Q: What does DFT-r2SCAN give for Ti4Pd5Cu (P4/mmm)?
A: The mean Bader charge (Ti) is 1.40 e, the mean Bader charge (Pd) is -1.12 e and the mean Bader charge (Cu) is 0.02 e.

Q: What does DFT-r2SCAN give for MgCuGa2 (Cmcm)?
A: The mean Bader charge (Mg) is 1.60 e, the mean Bader charge (Cu) is -0.86 e and the mean Bader charge (Ga) is -0.37 e.

Q: What does DFT-r2SCAN give for NiAs-type beryllium telluride (P6₃/mmc)?
A: The mean Bader charge (Be) is 1.46 e and the mean Bader charge (Te) is -1.46 e.

Q: What does DFT-r2SCAN give for orthorhombic Y₃MoC₃ (Cmcm)?
A: The mean Bader charge (Y) is 1.77 e, the mean Bader charge (Mo) is 0.55 e and the mean Bader charge (C) is -1.95 e.